DFT results

Task: estimate the PBEsol+U+V result for MnSO4·H2O [C2].
Answer: fraction of d character at the top of the valence band in PBEsol+U+V 8 %, average U value from linear response theory 7.25 eV and linear-response inter-site V averaged over the ligands 1.38 eV

Task: estimate the PBEsol+U+V result for FeHfF6 [Immm].
Answer: fraction of d character at the top of the valence band in PBEsol+U+V 84 %, average U value from linear response theory 7.39 eV and linear-response inter-site V averaged over the ligands 1.41 eV

Task: estimate the PBEsol+U+V result for FeS2O7 [C2].
Answer: fraction of d character at the top of the valence band in PBEsol+U+V 8 %, average U value from linear response theory 8.23 eV and linear-response inter-site V averaged over the ligands 1.40 eV